GaKCs2As2 [Ibam] by r²SCAN+rVV10 -> electron effective mass along a 0.17 m_e, electron effective mass along c 0.19 m_e, conduction-band effective mass along b 0.23 m_e
NbLaO4 [P2/c] by DFT-r2SCAN -> electron mass 40° off the c-axis 1.4 m_e, conduction-band effective mass along b 2.5 m_e, effective electron mass at 40° to the a* axis 2.8 m_e